Compound & Case & Functional & Widest pinhole diameter upon removal of the most weakly adsorbed molecule [Å] & van der Waals surface coverage & Largest pinhole diameter [Å] & Average elevation of the molecules' outermost atoms above the surface [Å] \\
\hline
bare Ru(0001) slab & full inhibitor layer of 1,2,4-triazole (bound by triazole → C2H3N3*), in-plane cell area 1.57 nm², areal density of 3.8 molecules/nm² & r2SCAN+rVV10 & 3.7 & 0.89 & 1.8 & 3.8 \\